## the aqueous oxidation of the Si-Sn bond of SiH3-SnH3 (a cluster model of SiGeSn) by HO2⁻, 3 further explicit waters, etchant at 1 mol/L, multistep oxidation
B3LYP-D4/C-PCM results
remark: this method missed its lab check
Gibbs free energy at 25 °C of the upper point relative to the lower point (points taken from the ωB97M-V barrier): 22.8 kJ mol⁻¹

## the aqueous cleavage of the Ge-O bond of GeF3-OSi(OH)3 (a cluster model of a silicate of Ge) by H3PO4, 3 further explicit waters, etchant at 1 mol/L, associative path
B3LYP-D4/C-PCM results
remark: this method missed its lab check
Gibbs free energy at 25 °C of the upper point relative to the lower point (points taken from the ωB97M-V barrier): 51.5 kJ mol⁻¹

## the aqueous cleavage of the Ta-N bond of TaO(OH)2-NHTaO(OH)2 (a cluster model of the oxidised surface of a nitride of Ta) by HF, 3 further explicit waters, etchant at 1 mol/L, a path on which the metal first binds the new group
B3LYP-D4/C-PCM results
remark: this method missed its lab check; the metal has fewer neighbors than in many solids, so may react far more easily than its film; the metal may hold too few waters; ωB97M-V's barriers on metals are below measured ones; forms with a further bridge, which can be much lower, were left out
Gibbs free energy at 25 °C of the upper point relative to the lower point (points taken from the ωB97M-V barrier): 42.9 kJ mol⁻¹

## the aqueous cleavage of the Si-O bond of SiF3-OSiH3 (a cluster model of SiO2) by H3PO4, 2 further explicit waters, etchant at 1 mol/L, associative path
B3LYP-D4/C-PCM results
remark: this method missed its lab check
Gibbs free energy at 25 °C of the upper point relative to the lower point (points taken from the ωB97M-V barrier): 56.7 kJ mol⁻¹